[Hg(SO4)(OH)(H2O)2]⁻ in aqueous solution (distorted seesaw, singlet, ligand bound by 1 sulfuryl O; ligand, in any protonation state: sulfate) was studied in B3LYP-D4/C-PCM with no outer waters, where its bond length from Hg to the ligand's sulfuryl O equals 2.069 Å, its bond length from Hg to hydroxide equals 2.016 Å, its shortest bond length from Hg to water equals 2.735 Å and its longest bond length from Hg to water equals 2.787 Å.